According to r²SCAN, Mn at the Σ13 symmetric tilt grain boundary of bcc Mo with boundary plane (431) and tilt axis [1̄11] (replacing Mo at the most open boundary site, coverage of one solute atom per 1.01 nm²) (remark: this method missed its lab check) has an E_seg vs. substitutional solute in bulk Mo (E_seg < 0: segregation favored) of -0.09 eV.